Calculated properties

Compound, Space group, Method, Remark, Result
TiMn5Ga3Sn, Cm, r2SCAN+rVV10, -, largest atomic moment 3.64 μB; magnetisation 1.21 T; size of the spin polarisation at Fermi level 20 %; lead of parallel spins over the best other order 55 meV per magnetic atom
YSmSb, "I4/mmm, tetragonal", DFT (r2SCAN), 4f moments left out; the magnetic order is undecided, largest atomic moment 0.44 μB; magnetisation 0.17 T; size of the spin polarisation at Fermi level 10 %; lead of parallel spins over the best other order 5 meV per magnetic atom
Ni4O5, I4/m, DFT (r2SCAN), -, largest atomic moment 1.27 μB; magnetisation 0.00 T; size of the spin polarisation at Fermi level 0.0 %; lead of parallel spins over the best other order -54 meV per magnetic atom
Mn5NiY2O12, "Immm, orthorhombic", DFT (r2SCAN), -, largest atomic moment 3.23 μB; magnetisation 0.00 T; size of the spin polarisation at Fermi level 0.0 %
PdMnC, "R3m, rhombohedral", DFT (r2SCAN), -, largest atomic moment 2.22 μB; magnetisation 0.00 T; size of the spin polarisation at Fermi level 0.0 %
BaFeC2O6, "R-3m, rhombohedral", DFT (r2SCAN), the magnetic order is undecided, largest atomic moment 3.43 μB; magnetisation 0.00 T
Rh4EuSrAs4, "P4/mmm, tetragonal", DFT (r2SCAN), -, largest atomic moment 6.85 μB; magnetisation 0.00 T; size of the spin polarisation at Fermi level 0.0 %; lead of parallel spins over the best other order -2 meV per magnetic atom
Rh2MnH, "Pnma, orthorhombic", DFT (r2SCAN), -, largest atomic moment 3.54 μB; magnetisation 0.00 T; size of the spin polarisation at Fermi level 0.0 %; lead of parallel spins over the best other order -175 meV per magnetic atom
VTiO4, "Pca21, orthorhombic", r2SCAN+U, the magnetic order is undecided, largest atomic moment 0.88 μB; magnetisation 0.21 T; lead of parallel spins over the best other order 0.0 meV per magnetic atom
NaGdSiS4, Pnma, hybrid DFT (HSE06), -, largest atomic moment 6.98 μB; magnetisation 0.48 T; lead of parallel spins over the best other order 0.0 meV per magnetic atom
Mn4Si, "I4/m, tetragonal", DFT (r2SCAN), -, largest atomic moment 3.37 μB; magnetisation 0.00 T; size of the spin polarisation at Fermi level 0.0 %; lead of parallel spins over the best other order -209 meV per magnetic atom
Ru2GdSiC, "Cmcm, orthorhombic", DFT-PBE, -, largest atomic moment 6.90 μB; magnetisation 0.00 T; size of the spin polarisation at Fermi level 0.0 %; lead of parallel spins over the best other order -3 meV per magnetic atom